DFT results

Q: What does PET-MAD-S 1.6 (machine-learned potential) give for the (110) facet of rock-salt caesium fluoride [Fm-3m] (film thickness 12.8 Å)?
A: The surface energy per unit area is 0.31 J/m^2.

Task: estimate the DFT-LDA result for the (010) facet of Pb3S2Se [Immm] (film thickness 6.0 Å) (remark: doubtful: it includes the strain energy of another functional's geometry).
Answer: surface energy per unit area 0.26 J/m^2